| compound | space group | case | theory | remark | result |
|---|---|---|---|---|---|
| CsSm(CO3)2 | #15 | electron self-trapping | r²SCAN | - | trapping energy 0.79 eV; level below conduction band 3.19 eV; distortion energy 2.40 eV |
| alpha-MgSO4 | - | V_O defect, site 8g at 0.23 0.46 0.25 | DD-RSH-CAM | further charges may be stable | transition level above valence band (+2/+1) 2.19 eV; transition level below conduction band (+2/+1) 8.51 eV; transition level above valence band (+1/0) 3.74 eV; transition level below conduction band (+1/0) 6.97 eV |